Computed values

| formula | system | method | remark | result |
|---|---|---|---|---|
| solid Al(iPr-guan)3 | hypothetical P-1 molecular crystal with 2 formula units in the primitive cell, packing taken from the In analog | r2SCAN+rVV10//rev-vdW-DF2 | the same calculation in rev-vdW-DF2 missed its lab check on differences between like compounds; melting and decomposition are ignored | log10 of the vapor pressure in Pa (25 °C) -9.7; log10 of the vapor pressure in Pa (200 °C) 0.2; log10 of the vapor pressure in Pa (250 °C) 1.8; log10 of the vapor pressure in Pa (300 °C) 3.1; sublimation temperature at a vapor pressure of 1 Torr 535 K |
| solid Ru(C5H4F)2 (C5H4F has SMILES Fc1cc[cH-]c1) | hypothetical P21/c molecular crystal with 4 formula units in the primitive cell, packing taken from the Fe analog | r2SCAN-D4//rev-vdW-DF2 | the same calculation in rev-vdW-DF2 missed its lab check on differences between like compounds; melting and decomposition are ignored; this method overstates metal-organics' vapor pressures, on average over tenfold | log10 of the vapor pressure in Pa (25 °C) 0.9; log10 of the vapor pressure in Pa (75 °C) 3.0; log10 of the vapor pressure in Pa (125 °C) 4.6; sublimation temperature at a vapor pressure of 1 Torr 326 K |
| BF3 in solid form | molecular solid, space group: P-1, formula units per primitive cell: 8 | r2SCAN-D4//rev-vdW-DF2 | the same calculation in rev-vdW-DF2 missed its lab check on differences between like compounds; melting and decomposition are ignored | log10 of the vapor pressure in Pa (-200 °C) -9.8; log10 of the vapor pressure in Pa (-150 °C) -0.5; log10 of the vapor pressure in Pa (-100 °C) 3.3; log10 of the vapor pressure in Pa (25 °C) 7.1; sublimation temperature at a vapor pressure of 1 Torr 154 K |
| solid C4H11ClSi (SMILES C[Si](C)(C)CCl) | molecular crystal, space group Pna21, 4 formula units per primitive cell | r2SCAN+rVV10//rev-vdW-DF2 | the same calculation in rev-vdW-DF2 missed its lab check on differences between like compounds; melting and decomposition are ignored | log10 of the vapor pressure in Pa (-75 °C) 0.1; log10 of the vapor pressure in Pa (-25 °C) 3.0; log10 of the vapor pressure in Pa (25 °C) 4.9; sublimation temperature at a vapor pressure of 1 Torr 230 K |
| solid Zn(tmeda)(C8H4F3O2S)2 (C8H4F3O2S has SMILES O=C(C=C([O-])C(F)(F)F)c1cccs1) | molecular solid, space group: P21/c, formula units per primitive cell: 4 | r2SCAN+rVV10//rev-vdW-DF2 | the same calculation in rev-vdW-DF2 missed its lab check on differences between like compounds; melting and decomposition are ignored; a very soft mode may overstate the entropy and pressure | log10 of the vapor pressure in Pa (25 °C) -9.3; log10 of the vapor pressure in Pa (150 °C) -0.9; log10 of the vapor pressure in Pa (200 °C) 1.2; log10 of the vapor pressure in Pa (250 °C) 2.9; sublimation temperature at a vapor pressure of 1 Torr 500 K |
| solid W(C8H10)(CO)3 (C8H10 has SMILES Cc1cccc(C)c1) | hypothetical P21/m molecular crystal with 2 formula units in the primitive cell, packing taken from the Cr analog | r2SCAN-D4//rev-vdW-DF2 | the same calculation in rev-vdW-DF2 missed its lab check on differences between like compounds; melting and decomposition are ignored; this method overstates metal-organics' vapor pressures, on average over tenfold | log10 of the vapor pressure in Pa (25 °C) -2.2; log10 of the vapor pressure in Pa (100 °C) 1.4; log10 of the vapor pressure in Pa (150 °C) 3.1; log10 of the vapor pressure in Pa (200 °C) 4.4; sublimation temperature at a vapor pressure of 1 Torr 392 K |
| solid Si2I6 | molecular crystal, space group Pnma, 4 formula units per primitive cell | rev-vdW-DF2 | this method missed its lab check on differences between like compounds; melting and decomposition are ignored; this functional's sublimation energies depend on the pseudopotentials | log10 of the vapor pressure in Pa (25 °C) -5.3; log10 of the vapor pressure in Pa (150 °C) 0.7; log10 of the vapor pressure in Pa (200 °C) 2.2; log10 of the vapor pressure in Pa (250 °C) 3.4; sublimation temperature at a vapor pressure of 1 Torr 472 K |
| solid In(py)Br3 | molecular solid, Pbca (No. 61), 8 formula units per unit cell | r2SCAN-D4//rev-vdW-DF2 | the same calculation in rev-vdW-DF2 missed its lab check on differences between like compounds; melting and decomposition are ignored; this method overstates metal-organics' vapor pressures, on average over tenfold; the crystal's structure is less sure, from a coarse mesh; a very soft mode may overstate the entropy and pressure | log10 of the vapor pressure in Pa (25 °C) -2.7; log10 of the vapor pressure in Pa (100 °C) 1.0; log10 of the vapor pressure in Pa (150 °C) 2.7; log10 of the vapor pressure in Pa (200 °C) 4.0; sublimation temperature at a vapor pressure of 1 Torr 405 K |
| Hf(BH4)4 in solid form | molecular crystal, P-43m, Z = 1 per primitive cell, hypothetical packing taken from the Zr analogue | r2SCAN-D4//rev-vdW-DF2 | the same calculation in rev-vdW-DF2 missed its lab check on differences between like compounds; melting and decomposition are ignored; the crystal has an imaginary mode | log10 of the vapor pressure in Pa (-25 °C) 4.4; log10 of the vapor pressure in Pa (25 °C) 5.9; log10 of the vapor pressure in Pa (75 °C) 6.9; sublimation temperature at a vapor pressure of 1 Torr 198 K |
| solid Cu(C13H25N2)(C8H18Si2) (C13H25N2 has SMILES CC(=CC(C)=NCC(C)C)[N-]CC(C)C, C8H18Si2 has SMILES C[Si](C)(C)C#C[Si](C)(C)C) | molecular solid, space group: P-1, formula units per primitive cell: 2 | PBE0-D4//rev-vdW-DF2 | the same calculation in rev-vdW-DF2 missed its lab check on differences between like compounds; melting and decomposition are ignored; this method overstates metal-organics' vapor pressures, on average over tenfold; a very soft mode may overstate the entropy and pressure | log10 of the vapor pressure in Pa (25 °C) -1.9; log10 of the vapor pressure in Pa (100 °C) 2.4; log10 of the vapor pressure in Pa (150 °C) 4.3; log10 of the vapor pressure in Pa (200 °C) 5.9; sublimation temperature at a vapor pressure of 1 Torr 368 K |
| solid Al(C4H10O)Cl3 (SMILES of C4H10O: CCOCC) | molecular solid, space group: P21/c, formula units per primitive cell: 4 | PBE0-D4//rev-vdW-DF2 | the same calculation in rev-vdW-DF2 missed its lab check on differences between like compounds; melting and decomposition are ignored; this method overstates metal-organics' vapor pressures, on average over tenfold | log10 of the vapor pressure in Pa (25 °C) 0.3; log10 of the vapor pressure in Pa (50 °C) 1.5; log10 of the vapor pressure in Pa (100 °C) 3.3; log10 of the vapor pressure in Pa (150 °C) 4.7; sublimation temperature at a vapor pressure of 1 Torr 339 K |
| solid Cu(C7H11N2)(C5H12Si) (C7H11N2 has SMILES CC([NH-])=CC1=NCCC1, C5H12Si has SMILES C=C[Si](C)(C)C) | molecular crystal, space group P21/c, 4 formula units per primitive cell | r2SCAN-D4//rev-vdW-DF2 | the same calculation in rev-vdW-DF2 missed its lab check on differences between like compounds; melting and decomposition are ignored; this method overstates metal-organics' vapor pressures, on average over tenfold | log10 of the vapor pressure in Pa (25 °C) -0.1; log10 of the vapor pressure in Pa (50 °C) 1.2; log10 of the vapor pressure in Pa (100 °C) 3.4; log10 of the vapor pressure in Pa (150 °C) 5.0; sublimation temperature at a vapor pressure of 1 Torr 342 K |
| solid Cu2(C14H25N2O)2 (C14H25N2O has SMILES COC(=NC1CCCCC1)[N-]C1CCCCC1) | molecular solid, space group: P21/c, formula units per primitive cell: 2 | PBE0-D4//rev-vdW-DF2 | the same calculation in rev-vdW-DF2 missed its lab check on differences between like compounds; melting and decomposition are ignored; this method overstates metal-organics' vapor pressures, on average over tenfold; a very soft mode may overstate the entropy and pressure | log10 of the vapor pressure in Pa (25 °C) -8.4; log10 of the vapor pressure in Pa (225 °C) 3.9; log10 of the vapor pressure in Pa (275 °C) 5.6; log10 of the vapor pressure in Pa (325 °C) 7.0; sublimation temperature at a vapor pressure of 1 Torr 453 K |
| solid Ga(C2H6Se)Cl3 (C2H6Se has SMILES C[Se]C) | molecular crystal, space group Pbcm, 4 formula units per primitive cell | rev-vdW-DF2 | this method missed its lab check on differences between like compounds; melting and decomposition are ignored; this method overstates metal-organics' vapor pressures, on average over tenfold; this functional's sublimation energies depend on the pseudopotentials | log10 of the vapor pressure in Pa (25 °C) -1.3; log10 of the vapor pressure in Pa (50 °C) 0.1; log10 of the vapor pressure in Pa (100 °C) 2.2; log10 of the vapor pressure in Pa (150 °C) 3.7; sublimation temperature at a vapor pressure of 1 Torr 372 K |
| solid Cu(S2CNMe2)2 | molecular solid, space group: C2/c, formula units per primitive cell: 4 | rev-vdW-DF2 | this method missed its lab check on differences between like compounds; melting and decomposition are ignored; this method overstates metal-organics' vapor pressures, on average over tenfold; a very soft mode may overstate the entropy and pressure; this functional's sublimation energies depend on the pseudopotentials | log10 of the vapor pressure in Pa (25 °C) -8.3; log10 of the vapor pressure in Pa (175 °C) 0.4; log10 of the vapor pressure in Pa (225 °C) 2.1; log10 of the vapor pressure in Pa (275 °C) 3.5; sublimation temperature at a vapor pressure of 1 Torr 498 K |
| solid Ga2(OtBu)6 | molecular crystal, space group P-1, 1 formula unit per primitive cell, hypothetical packing copied from the In analogue, an ordered model of a disordered crystal | rev-vdW-DF2 | this method missed its lab check on differences between like compounds; melting and decomposition are ignored; this method overstates metal-organics' vapor pressures, on average over tenfold; this functional's sublimation energies depend on the pseudopotentials | log10 of the vapor pressure in Pa (25 °C) -6.4; log10 of the vapor pressure in Pa (125 °C) -0.2; log10 of the vapor pressure in Pa (175 °C) 1.9; log10 of the vapor pressure in Pa (225 °C) 3.5; sublimation temperature at a vapor pressure of 1 Torr 456 K |
| solid C3H9B (SMILES CB(C)C) | molecular solid, space group: C2/c, formula units per primitive cell: 4 | r2SCAN+rVV10//rev-vdW-DF2 | the same calculation in rev-vdW-DF2 missed its lab check on differences between like compounds; melting and decomposition are ignored; the volume may be wrong, to judge by measurements | log10 of the vapor pressure in Pa (-175 °C) -4.4; log10 of the vapor pressure in Pa (-125 °C) 1.8; log10 of the vapor pressure in Pa (-75 °C) 4.7; log10 of the vapor pressure in Pa (25 °C) 7.6; sublimation temperature at a vapor pressure of 1 Torr 153 K |
| solid Al2(NEt2)2(tBu)2Cl2 | molecular crystal, P-1, Z = 1 per primitive cell, hypothetical packing taken from the Ga analogue | r2SCAN-D4//rev-vdW-DF2 | the same calculation in rev-vdW-DF2 missed its lab check on differences between like compounds; melting and decomposition are ignored; this method overstates metal-organics' vapor pressures, on average over tenfold | log10 of the vapor pressure in Pa (25 °C) -3.4; log10 of the vapor pressure in Pa (150 °C) 2.7; log10 of the vapor pressure in Pa (200 °C) 4.2; log10 of the vapor pressure in Pa (250 °C) 5.4; sublimation temperature at a vapor pressure of 1 Torr 407 K |
| solid In2(tmeda)(Me)6 | hypothetical P21/c molecular crystal with 2 formula units in the primitive cell, packing taken from the Ga analog | r2SCAN+rVV10//rev-vdW-DF2 | the same calculation in rev-vdW-DF2 missed its lab check on differences between like compounds; melting and decomposition are ignored; the real compound may be bridged, and far less volatile; a very soft mode may overstate the entropy and pressure | log10 of the vapor pressure in Pa (25 °C) -2.3; log10 of the vapor pressure in Pa (75 °C) 0.8; log10 of the vapor pressure in Pa (125 °C) 3.1; sublimation temperature at a vapor pressure of 1 Torr 376 K |
| solid Ti2(OiPr)6Cl2 | crystalline molecular solid of P43212 symmetry, 4 formula units per primitive unit cell | r2SCAN+rVV10//rev-vdW-DF2 | the same calculation in rev-vdW-DF2 missed its lab check on differences between like compounds; melting and decomposition are ignored; a very soft mode may overstate the entropy and pressure | log10 of the vapor pressure in Pa (0 °C) -3.5; log10 of the vapor pressure in Pa (25 °C) -1.5; log10 of the vapor pressure in Pa (50 °C) 0.1; log10 of the vapor pressure in Pa (100 °C) 2.7; sublimation temperature at a vapor pressure of 1 Torr 361 K |
| Al(NH3)Cl3 in solid form | molecular solid, Pbca (No. 61), 8 formula units per unit cell | PBE0-D4//rev-vdW-DF2 | the same calculation in rev-vdW-DF2 missed its lab check on differences between like compounds; melting and decomposition are ignored | log10 of the vapor pressure in Pa (25 °C) -4.1; log10 of the vapor pressure in Pa (125 °C) 0.6; log10 of the vapor pressure in Pa (175 °C) 2.1; log10 of the vapor pressure in Pa (225 °C) 3.3; sublimation temperature at a vapor pressure of 1 Torr 449 K |
| solid Cu(C14H28N3OS)2 (C14H28N3OS has SMILES CC(C)N(C(=O)N=C([S-])N(C(C)C)C(C)C)C(C)C) | molecular crystal in the P-1 structure, primitive cell of 1 formula unit | PBE0-D4//rev-vdW-DF2 | the same calculation in rev-vdW-DF2 missed its lab check on differences between like compounds; melting and decomposition are ignored; this method overstates metal-organics' vapor pressures, on average over tenfold; a very soft mode may overstate the entropy and pressure | log10 of the vapor pressure in Pa (25 °C) -7.5; log10 of the vapor pressure in Pa (200 °C) 3.5; log10 of the vapor pressure in Pa (250 °C) 5.3; log10 of the vapor pressure in Pa (300 °C) 6.8; sublimation temperature at a vapor pressure of 1 Torr 440 K |
| Ni(C5H5)2 in solid form | ordered model of a disordered molecular solid, P21/c symmetry, primitive-cell Z = 2 | r2SCAN-D4//rev-vdW-DF2 | the same calculation in rev-vdW-DF2 missed its lab check on differences between like compounds; melting and decomposition are ignored; this method overstates metal-organics' vapor pressures, on average over tenfold | log10 of the vapor pressure in Pa (0 °C) 1.0; log10 of the vapor pressure in Pa (25 °C) 2.1; log10 of the vapor pressure in Pa (50 °C) 3.1; log10 of the vapor pressure in Pa (100 °C) 4.6; sublimation temperature at a vapor pressure of 1 Torr 299 K |
| solid Ga(C3H9As)I3 (C3H9As has SMILES C[As](C)C) | molecular crystal, space group P-1 | r2SCAN-D4//rev-vdW-DF2 | the same calculation in rev-vdW-DF2 missed its lab check on differences between like compounds; melting and decomposition are ignored; this method overstates metal-organics' vapor pressures, on average over tenfold | log10 of the vapor pressure in Pa (25 °C) -0.7; log10 of the vapor pressure in Pa (100 °C) 2.6; log10 of the vapor pressure in Pa (150 °C) 4.2; log10 of the vapor pressure in Pa (200 °C) 5.4; sublimation temperature at a vapor pressure of 1 Torr 360 K |
| solid Hf(C4H9Se)2(C5H5)2 (C4H9Se has SMILES CC(C)(C)[Se-]) | molecular crystal, space group P41212, 4 formula units per primitive cell, hypothetical packing copied from the Zr analogue | rev-vdW-DF2 | this method missed its lab check on differences between like compounds; melting and decomposition are ignored; this method overstates metal-organics' vapor pressures, on average over tenfold; this functional's sublimation energies depend on the pseudopotentials | log10 of the vapor pressure in Pa (25 °C) -6.4; log10 of the vapor pressure in Pa (150 °C) 0.6; log10 of the vapor pressure in Pa (200 °C) 2.3; log10 of the vapor pressure in Pa (250 °C) 3.7; sublimation temperature at a vapor pressure of 1 Torr 467 K |
| solid Al2(NEt2)2H4 | molecular solid, space group: P21/c, formula units per primitive cell: 2 | r2SCAN-D4//rev-vdW-DF2 | the same calculation in rev-vdW-DF2 missed its lab check on differences between like compounds; melting and decomposition are ignored; this method overstates metal-organics' vapor pressures, on average over tenfold; a very soft mode may overstate the entropy and pressure | log10 of the vapor pressure in Pa (25 °C) 1.7; log10 of the vapor pressure in Pa (50 °C) 2.7; log10 of the vapor pressure in Pa (100 °C) 4.4; log10 of the vapor pressure in Pa (150 °C) 5.7; sublimation temperature at a vapor pressure of 1 Torr 308 K |
| solid Sn(S2CNEt2)2(Me)2 | molecular crystal, space group C2/c, 6 formula units per primitive cell | r2SCAN-D4//rev-vdW-DF2 | the same calculation in rev-vdW-DF2 missed its lab check on differences between like compounds; melting and decomposition are ignored; this method overstates metal-organics' vapor pressures, on average over tenfold | log10 of the vapor pressure in Pa (25 °C) -4.1; log10 of the vapor pressure in Pa (150 °C) 2.4; log10 of the vapor pressure in Pa (200 °C) 4.1; log10 of the vapor pressure in Pa (250 °C) 5.4; sublimation temperature at a vapor pressure of 1 Torr 415 K |
| solid Sc(hfac)3 | hypothetical P-3 molecular crystal with 6 formula units in the primitive cell, packing taken from the Mo analog | PBE0-D4//rev-vdW-DF2 | the same calculation in rev-vdW-DF2 missed its lab check on differences between like compounds; melting and decomposition are ignored; this method overstates metal-organics' vapor pressures, on average over tenfold; a very soft mode may overstate the entropy and pressure | log10 of the vapor pressure in Pa (0 °C) 2.2; log10 of the vapor pressure in Pa (25 °C) 4.0; log10 of the vapor pressure in Pa (50 °C) 5.4; log10 of the vapor pressure in Pa (100 °C) 7.7; sublimation temperature at a vapor pressure of 1 Torr 272 K |
| solid Ru(C5H5)(CO)2I | molecular crystal, space group P21/c, 4 formula units per primitive cell, an ordered model of a disordered crystal | rev-vdW-DF2 | this method missed its lab check on differences between like compounds; melting and decomposition are ignored; this method overstates metal-organics' vapor pressures, on average over tenfold; this functional's sublimation energies depend on the pseudopotentials | log10 of the vapor pressure in Pa (25 °C) -1.3; log10 of the vapor pressure in Pa (50 °C) 0.0; log10 of the vapor pressure in Pa (100 °C) 2.1; log10 of the vapor pressure in Pa (150 °C) 3.6; sublimation temperature at a vapor pressure of 1 Torr 375 K |
| solid Cr(C5H7O2)3 | molecular solid, space group: P21/c, formula units per primitive cell: 4 | PBE0-D4//rev-vdW-DF2 | the same calculation in rev-vdW-DF2 missed its lab check on differences between like compounds; melting and decomposition are ignored; this method overstates metal-organics' vapor pressures, on average over tenfold | log10 of the vapor pressure in Pa (25 °C) -2.4; log10 of the vapor pressure in Pa (75 °C) 0.7; log10 of the vapor pressure in Pa (125 °C) 3.1; log10 of the vapor pressure in Pa (175 °C) 4.9; sublimation temperature at a vapor pressure of 1 Torr 376 K |
| Mn(SiCl3)(CO)5 in solid form | molecular solid, space group: P21/c, formula units per primitive cell: 8 | r2SCAN+rVV10//rev-vdW-DF2 | the same calculation in rev-vdW-DF2 missed its lab check on differences between like compounds; melting and decomposition are ignored; a very soft mode may overstate the entropy and pressure | log10 of the vapor pressure in Pa (-25 °C) -3.0; log10 of the vapor pressure in Pa (25 °C) 0.3; log10 of the vapor pressure in Pa (75 °C) 2.5; sublimation temperature at a vapor pressure of 1 Torr 338 K |
| HgCl2 in solid form | orthorhombic molecular crystal, Pnma (No. 62), Z = 4 | PBE0-D4//rev-vdW-DF2 | the same calculation in rev-vdW-DF2 missed its lab check on differences between like compounds; melting and decomposition are ignored | log10 of the vapor pressure in Pa (25 °C) -1.1; log10 of the vapor pressure in Pa (50 °C) 0.0; log10 of the vapor pressure in Pa (100 °C) 1.7; log10 of the vapor pressure in Pa (150 °C) 3.0; sublimation temperature at a vapor pressure of 1 Torr 388 K |